formula; space group; theory; remark; result
Zr6AuSn; Pm-3; SG4; -; formation energy per atom -0.45 eV/atom
Al5N2As3; I-4m2; r2SCAN; doubtful; minimum optical phonon frequency ω_min at the Γ point (imaginary modes negative) 79.92 1/cm